Simulation summary

- IrCu in No. 99: r2SCAN meta-GGA average DOS within approximately ±0.2 eV of the Fermi level 0.905 states/eV per atom, directionally averaged bare plasma frequency 5.193 eV, basal-plane Drude plasma energy ħω_p 5.654 eV, unscreened plasma frequency along c 4.120 eV, ρ × λ (directional average) 8.891 10⁻¹⁶ Ω m², ρ0λ within the basal plane 7.361 10⁻¹⁶ Ω m²
- PtNi5 in P-6m2, on the lattice of CoNi5: DFT-LDA average DOS within approximately ±0.2 eV of the Fermi level 1.797 states/eV per atom, spin polarization near EF -76.96 %, maximum spin magnetic moment on a single atom 0.606 μ_B